We ran r2SCAN+rVV10 on a near-interface Si dangling bond with three O back-bonds at SiO2/Si(110) (4.3 Å into the amorphous SiO2 from interface 2, total charge 0, reaction: Si• + H2 → Si-H + H) (remark: one path at one site in one model; the products have a lower arrangement; the same calculation in HSE06 missed its lab check) and found that its EFS relative to neutral DB + H2(g) is 0.39 eV.